Calculated properties

formula; symmetry; functional; result
trigonal TiWC; P3m1; PBEsol; "elastic stiffness constant C13 133.9 GPa; elastic stiffness constant C33 485.0 GPa; elastic stiffness constant C44 102.9 GPa; Poisson's ratio (Hill) 0.291; longitudinal wave speed cL in a polycrystal 6.214 km s⁻¹; transverse sound velocity vt of the polycrystalline aggregate 3.376 km s⁻¹"
trigonal Al₃Sb₂As; P3m1; LDA; "elastic stiffness constant C13 31.45 GPa; elastic stiffness constant C33 121.9 GPa; elastic stiffness constant C44 30.86 GPa"